Calculated properties

Calculations on Ba$_{2}$Sc$_{8}$Mg$_{6}$Zr$_{8}$PdC$_{11}$ (R$\bar{3}$m) with DFT (r2SCAN) (remark: the magnetic order is undecided) yield a largest atomic moment of 0.05 μB, a magnetisation of 0.02 T and a size of the spin polarisation at Fermi level of 20 %. Calculations on PtSeS (P3m1) with the study of doping limits (r2SCAN+rVV10, against HSE06's band edges) yield a n-type doping limit below the conduction-band bottom of -0.59 eV. With DFT (r2SCAN), we obtain for Ti18Al5Sn7N9 (Cm) a magnetic moment of 0.00 μB/atom. With DFT (r2SCAN), we obtain for orthorhombic KCaF$_{3}$ (Pnma) a formation energy of -3.72 eV/atom.